Calculated properties

[r2SCAN+rVV10] Im-3m Li(100) on a P4/nmm Ta2Se(001) substrate, coincidence cell 2: work of interfacial separation = 0.820 J m⁻², shortest distance across the interface = 2.48 Å, work function difference (Li minus Ta2Se) = -0.686 eV
[r2SCAN+rVV10] I4_1/amd Sn(101) on a P-3m1 La2O3(01-11) substrate, coincidence cell 2 (remark: this method failed a lab check: work of separation): work of interfacial separation = 0.708 J m⁻²
[r2SCAN+rVV10] Fd-3m NdPt2(111) on a P-3m1 CaZn2As2(0001) substrate (remark: this method failed a lab check: work of separation): work of interfacial separation = 2.05 J m⁻²
[r2SCAN+rVV10] TaN-terminated Ta2N(11−21) (ε-Fe2N structure) covered by TiN(001): work of separation (WoS) = 3.39 J m⁻², work of adhesion (capped at twice the metal surface energy) = 3.39 J m⁻², equilibrium contact angle = 25.6 degrees, interface spacing = 2.07 Å
[r2SCAN+rVV10] Fm-3m VN(100) on an I4/mmm Ca4Bi2O(001) substrate (remark: this method failed a lab check: work of separation): work of interfacial separation = 0.967 J m⁻²
[r2SCAN+rVV10] Pbca ZnSb(001) on Pnnm Bi2O2S(110): work of interfacial separation = 0.528 J m⁻², shortest distance across the interface = 1.95 Å, interfacial dipole energy = 1.39 eV
[r2SCAN+rVV10] La-terminated La2SiO5(010) (X1 oxyorthosilicate structure) covered by Pt(001) (remark: this method failed a lab check: a work of adhesion's change between two substrates): work of separation (WoS) = 1.22 J m⁻², work of adhesion (capped at twice the metal surface energy) = 1.22 J m⁻², equilibrium contact angle = 121 degrees
[r2SCAN+rVV10] Fm-3m Rb2Te(110) on a P4mm BaTiO3(210) substrate, coincidence cell 2: work of interfacial separation = 0.822 J m⁻², shortest distance across the interface = 2.58 Å, interfacial dipole energy = -0.876 eV
[r2SCAN+rVV10] Fm-3m SnTe(100) on an I4/mmm CaO2(001) substrate, coincidence cell 2: work of interfacial separation = 0.602 J m⁻², shortest distance across the interface = 1.93 Å, interfacial dipole energy = -0.181 eV
[r2SCAN+rVV10] P-3m1 Ni2In3(01-11) on P41212 TeO2(101) (remark: this method failed a lab check: work of separation): work of interfacial separation = 0.922 J m⁻²
[r2SCAN+rVV10] R-3m Th3N4(0001) on F-43m CdTe(110): work of interfacial separation = 0.464 J m⁻², shortest distance across the interface = 2.25 Å, interfacial dipole energy = 0.0947 eV
[r2SCAN+rVV10] P-31m CdAs2O6(10-11) on a Fm-3m Rb2S(110) substrate: work of interfacial separation = 0.931 J m⁻², shortest distance across the interface = 2.14 Å, interfacial dipole energy = 3.21 eV
[r2SCAN+rVV10] Cmcm ZrGe2(010) on an I4_1/a CaWO4(001) substrate (remark: this method failed a lab check: work of separation): work of interfacial separation = 1.49 J m⁻²
[r2SCAN+rVV10] Fm-3m SrCl2(111) on a Fm-3m SrF2(111) substrate: work of interfacial separation = 0.264 J m⁻², shortest distance across the interface = 2.32 Å, interfacial dipole energy = 0.527 eV
[r2SCAN+rVV10] P6_3/mmc Mg(10-11) on a P2_1/c La2SiO5(10-1) substrate (remark: this method failed a lab check: work of separation): work of interfacial separation = 0.911 J m⁻²
[r2SCAN+rVV10] P6/mmm La10Si8O3(10-10) on Fm-3m Al(110): work of interfacial separation = 1.64 J m⁻², shortest distance across the interface = 2.52 Å, work function difference (La10Si8O3 minus Al) = -1.19 eV
[r2SCAN+rVV10] P2/c InNbO4(110) on a Fm-3m NaBr(110) substrate: work of interfacial separation = 0.491 J m⁻², shortest distance across the interface = 2.21 Å, interfacial dipole energy = 0.397 eV
[r2SCAN+rVV10] P4/nmm ThOTe(001) on a P4_2/mnm SnO2(110) substrate: work of interfacial separation = 0.394 J m⁻², shortest distance across the interface = 2.89 Å, interfacial dipole energy = -0.805 eV
[r2SCAN+rVV10] Pm-3m LaZn(110) on Ibam SiSe2(110), fit 2 (remark: this method failed a lab check: work of separation): work of interfacial separation = 1.22 J m⁻²
[r2SCAN+rVV10] Fm-3m Ag(111) on a Fddd TiGe2(010) substrate: work of interfacial separation = 1.97 J m⁻², shortest distance across the interface = 2.55 Å, work function difference (Ag minus TiGe2) = -0.186 eV
[r2SCAN+rVV10] P42/mnm V8N(110) on Pm-3m KMgH3(110) (remark: this method failed a lab check: work of separation): work of interfacial separation = 1.73 J m⁻²
[r2SCAN+rVV10] R-3m RbYS2(11-20) on a Fm-3m CaF2(111) substrate: work of interfacial separation = 0.527 J m⁻², shortest distance across the interface = 2.24 Å, interfacial dipole energy = 0.102 eV
[r2SCAN+rVV10] Ag(001) on ZnTiO3(0001) (ilmenite structure) (remark: this method failed a lab check: a work of adhesion's change between two substrates): work of separation (WoS) = 1.00 J m⁻², work of adhesion (capped at twice the metal surface energy) = 1.00 J m⁻², equilibrium contact angle = 103 degrees
[r2SCAN+rVV10] Fm-3m RbBr(100) on a R-3c AlF3(01-12) substrate: work of interfacial separation = 0.422 J m⁻², shortest distance across the interface = 2.50 Å, interfacial dipole energy = -3.77 eV